Simulation summary

compound; system; method; remark; result
dissociation of adsorbed CH3CH2OH into adsorbed CH3CH2O and H on O-precovered Mo(110) (10.7 O atoms per nm²); slab area 1.12 × 10⁻¹⁴ cm² per cell; harmonic transition-state theory on rev-vdW-DF2; "this method missed its lab check on clean surfaces' barriers; the layer has a lower arrangement that the search missed"; "decadic logarithm of the forward rate coefficient in s⁻¹ at 200 °C 7.5; decadic logarithm of the forward rate coefficient in s⁻¹ at 300 °C 8.5; decadic logarithm of the forward rate coefficient in s⁻¹ at 400 °C 9.1"
hydroxylated (0001) surface of α-Al2O3 at a bridging OH coverage of 15.3 nm⁻²; band of the antisymmetric Al-O stretch of O bonded to three Al (one mode per cell) at the reacting site after the step O-SiMe3* + Al2Me6 → O-Al2Me5* + SiMe4 (earlier: SiMe3(NMe2) binds at O-H and loses NMe2 as HNMe2), computational cell 1.4 nm² in area; r2SCAN+rVV10; the product may have lower forms; "avg. bond length (stretching bonds) 1.780 Å; k∥ (Cartesian, interatomic, along the bond) 13.5 eV/Å²; proportion of the band due to the named motion 59 %"
amorphous In-Ga-Zn-O (In:Ga:Zn = 1:4:1); O atom (bonded to 2 Ga and 1 Zn at 1.86 to 1.91 Å), quenched structure 7, no defects; LAK on r2SCAN geometries; "such values missed their lab check; a learned potential made the glass"; ¹⁷O quadrupolar coupling constant C_Q 5.37 MHz
O vacancy in the vicinity of the a-Al2O3/a-HfO2 interface; in the amorphous Al2O3, 0.9 Å away from interface 1; TASK; "one site in one model; a metastable level in HSE06; the same calculation in HSE06 missed its lab check"; thermodynamic transition level ε(+1/0) relative to the valence band maximum of amorphous HfO2 2.98 eV
4-layer GaS stack with AbbA BaaB AccA CaaC stacking; anion positions in capital letters, lowest atomic plane first; DFT (LDA); not checked against measurements; "a (constrained to the monolayer lattice constant aML) 3.532 Å; potential step (top vacuum minus bottom vacuum) -23.0 mV; out-of-plane 2D polarization (positive upward) -0.204 pC/m"
Ga-Zn-O in the amorphous phase (Ga:Zn at. ratio 2:1); "H atom (of a hydroxyl; nearest O at 0.980 and 1.80 Å; its O has Ga at 1.87 Å (which has 5 O), Ga at 1.98 Å (5 O)) at interstitial H (charge +1; as a hydroxyl; nearest metals Ga at 2.4 Å, Zn at 2.5 Å, Ga at 2.6 Å, Ga at 3.0 Å and Ga at 3.1 Å)"; DFT-r2SCAN; "such values missed their lab check, which had only other elements; a learned potential made the glass"; "²H quadrupole coupling constant C_Q 0.243 MHz; ηQ 0.10"
bixbyite yttria; Y-site Ca next to Y-site Hf, ground-state configuration in each charge state; HSEsol; not checked against measurements; "P_min (q = 0), lowest principal value of the elastic dipole tensor Pij (P > 0 for expansion) -7.3 eV; intermediate principal elastic dipole component, charge 0 (sign convention: positive = expansive) -5.7 eV; P1 in the 0 charge state (elastic dipole principal values ordered P1 ≥ P2 ≥ P3, positive for dilatation of the crystal) -3.9 eV"
amorphous In-Ga-Zn-O (In:Ga:Zn = 2:1:3); O atom (bonded to 1 In, 1 Ga and 1 Zn at 1.81 to 2.12 Å), quenched structure 7, no defects; r2SCAN with semicore states; "such values missed their lab check; a learned potential made the glass"; ¹⁷O quadrupolar coupling constant C_Q 5.52 MHz
Ga-Zn-O in the amorphous phase (Ga:Zn at. ratio 1:2); "O atom (bonded to 4 Zn; 3.81 Å from the defect) at interstitial H (charge +1; as a hydroxyl; nearest metals Ga at 2.5 Å, Zn at 2.5 Å, Zn at 2.8 Å, Ga at 3.0 Å and Zn at 3.3 Å)"; LAK on r2SCAN geometries; "such values missed their lab check; a learned potential made the glass; includes a lasting rearrangement of the glass; the sign means little, as η is near 1"; ¹⁷O quadrupolar coupling constant C_Q 1.91 MHz
In-Zn-O in the amorphous phase (In:Zn at. ratio 1:2); "Zn atom (bonded to 3 O; to 4 O without the defect; 3.38 Å from the defect) at an O vacancy holding one H (charge -1; as H on metal; the missing O was bonded to 4 Zn; nearest metals Zn at 1.7 Å, Zn at 1.8 Å, Zn at 2.3 Å, Zn at 3.2 Å and Zn at 3.4 Å)"; HSE06 on r2SCAN geometries; "such values missed their lab check; a learned potential made the glass; it may ionize in a larger cell; metals trap two of the electrons, and in HSE06 such forms are almost never as stable as charge +1; includes a lasting rearrangement of the glass"; ⁶⁷Zn NMR quadrupolar coupling parameter C_Q 46.0 MHz
In-Ga-O in the amorphous phase (In:Ga at. ratio 2:1); O atom (bonded to 3 In and 1 Ga at 1.92 to 2.46 Å), quenched structure 4, no defects; LAK on r2SCAN geometries; "such values missed their lab check; a learned potential made the glass"; ¹⁷O quadrupolar coupling constant C_Q -1.97 MHz
AlN (aluminum nitride); Al-site Mo, charge 0, spin 1/2, about Cs symmetry, nucleus: Al with 4 N at 1.87 to 1.91 Å, 3.3 Å from the atom with the most spin, mean of 2 alike; DFT-HSE06; "the ground state is unsure; the isotropic part lacks core polarization"; "²⁷Al principal hyperfine constant Aii (smallest in magnitude) 5.26 MHz; aluminum-27 A-tensor principal value ranked second by magnitude 6.25 MHz; largest-magnitude principal value of the ²⁷Al hyperfine tensor 8.44 MHz"